Calculations on the Ta(110)/NiSi(011) interface with r2SCAN+rVV10 yield an interface spacing of 1.75 Å. With r2SCAN+rVV10 with HSE06 band edges, we obtain for the cubic YSb(100)/zircon-type HfSiO4(110) contact (remark: this method failed a lab check: a barrier's change between two metals on one substrate) an electron injection barrier of 2.16 eV and a hole injection barrier of 5.13 eV.